Computed values

| Formula | Space group | Case | Theory | Remark | Result |
|---|---|---|---|---|---|
| AlZr3 | Pmm2 | - | DFT (PBEsol) | - | formation energy per atom -0.2 eV atom⁻¹ |
| BeCd3Se2Te2 | Pmm2 | on the lattice of BeHg3Se2Te2 | DFT (r2SCAN) | without LO-TO splitting | highest Γ-point phonon frequency 433 cm-1 |